DFT results

With rev-vdW-DF2//r2SCAN+rVV10, we obtain for the etch step H(g) → H (on its neighbour O), with none of the surface's bonds parted (the first reaction of H• near the Si-O back bond of (*O)2(*S)SiF; S in place of one of the site's O neighbours) on hydroxylated (101) surface of α-cristobalite SiO<sub>2</sub> with 4.9 single silanol groups nm⁻² (1.63 nm² cell) (remark: r2SCAN+rVV10 missed its lab check on barriers; another bond may react more easily; semilocal DFT tends to lower or remove radicals' barriers) an activation energy from the adsorbed state of 1.20 eV, an energy of the transition state relative to the isolated reactants of 1.12 eV, a reverse reaction barrier of 0.60 eV and a max_(i<j) (E<sub>j</sub> − E<sub>i</sub>) along the reaction path of 1.20 eV. With rev-vdW-DF2//r2SCAN+rVV10, we obtain for the etch step (*Si)SiF3 + HF(g) + H2O(g) → *SiH + H2O(g) + SiF4(g) (HF breaking the last Si-Si back bond, with H2O as the proton's relay) on H-covered Si(111) with one adatom bound to each topmost Si (1.15 nm² cell) (remark: r2SCAN+rVV10 missed its lab check on barriers; a lower path may exist) an activation energy from the adsorbed state of 1.52 eV, an E(TS) − E(separated reactants) of 0.76 eV and a reverse activation energy relative to the adsorbed products of 2.08 eV.